BiGaIr2S6 (P21/m) was studied in r2SCAN, where its hole mass (at 19° from the normal to the bc plane) equals 0.53 m_e, its hole mass (along b) equals 1.3 m_e and its hole mass (at 19° from c) equals 1.6 m_e.